Calculated properties

When Sr4RhTi3O12 [C2/m] is calculated with DFT (r2SCAN), the maximum ρλ over the transport axes is 94.4 ×10⁻¹⁶ Ω m² and the spin polarization of the current is -100 %.